r2SCAN+U gives the (010) surface plane of gamma-cobalt(II) metavanadate in P-1 (terminated by O (out of 3 O) over 2 O (out of 3 O) and V) a sphere-integrated magnetisation of the outermost cobalt atoms of 2.50 Bohr magnetons.